First-principles data

[HSE06 hybrid DFT] O vacancy (V_O) in an MIM stack of monoclinic HfO2(010) with TiN(001) electrodes, 7.5 more O atoms/nm², 4.6 Å from the electrode's outer plane at interface 1, in the monoclinic HfO2, at a site bonded to 4 Hf, 9.4×10¹³ per cm² (remark: one site in one model; only metastable here): formal charge state of the defect at the electrode's EF = 1 e, defect-induced gain in Bader electrons of the electrode = 0.39, smallest Hf-Hf separation across the vacancy = 3.38 Å
[r2SCAN meta-GGA] aluminum on zirconium's site in a stack of monoclinic ZrO2(010) sandwiched between TiN(001) electrodes with 5.5 more oxygen atoms per nm², 8.4 Å from the electrode's outer plane at interface 1, in the monoclinic ZrO2, at a site bonded to 7 O, 9.2×10¹³ per cm² (remark: one site in one model): formal charge state of the defect at the electrode's EF = -1 e, defect-induced gain in Bader electrons of the electrode = -0.35, Bader effective charge of the Al atom (negative = electrons gained) = 2.60 e, shortest bond length of the Al atom, to O = 1.88 Å